DFT results

[r²SCAN+DMFT at 600 K with U = 6.5 eV, paramagnetic] calcium titanium oxide (CaTiO₂) in R-3m, u: 6.5, double counting: following, bands: r2scan, kelvin: 600: paramagnet's largest lasting local moment along one axis by DMFT = 1.87 μB, largest instantaneous local moment along one axis by DMFT = 2.01 μB
[r²SCAN+DMFT at 600 K, paramagnetic] zirconium niobium oxide (ZrNbO₄) in P-1: paramagnet's largest lasting local moment along one axis by DMFT = 0.80 μB, paramagnet's gap by DMFT = 0.0 eV
[r²SCAN+DMFT at 600 K, paramagnetic] calcite-type VBO₃ in R-3c, double counting: following, kelvin: 600: paramagnet's largest lasting local moment along one axis by DMFT = 1.98 μB, largest instantaneous local moment along one axis by DMFT = 2.15 μB
[r²SCAN+DMFT at 600 K, paramagnetic] Cu3MgGe4O12 in Pmma, double counting: following, bands: r2scan, kelvin: 600: paramagnet's largest lasting local moment along one axis by DMFT = 0.87 μB, largest instantaneous local moment along one axis by DMFT = 0.94 μB
[PBEsol+DMFT at 600 K, paramagnetic] CoAlBO4 in Pnma, double counting: following, bands: pbesol, kelvin: 600: paramagnet's largest lasting local moment along one axis by DMFT = 2.89 μB, largest instantaneous local moment along one axis by DMFT = 2.91 μB
[r²SCAN+DMFT at 600 K, paramagnetic] copper hafnium fluoride (Cu₂HfF₈) in I422, double counting: following, bands: r2scan, kelvin: 600: paramagnet's largest lasting local moment along one axis by DMFT = 0.94 μB, largest instantaneous local moment along one axis by DMFT = 0.98 μB
[r²SCAN+DMFT at 600 K, paramagnetic] copper tin oxide (CuSnO₃) in Ibca, double counting: following, bands: r2scan, kelvin: 600: paramagnet's largest lasting local moment along one axis by DMFT = 0.88 μB, largest instantaneous local moment along one axis by DMFT = 0.95 μB
[r²SCAN+DMFT at 600 K, paramagnetic] molybdenum oxide (Mo₂O₃) in Pbcn, double counting: following, bands: r2scan, kelvin: 600: paramagnet's largest lasting local moment along one axis by DMFT = 2.61 μB, largest instantaneous local moment along one axis by DMFT = 2.82 μB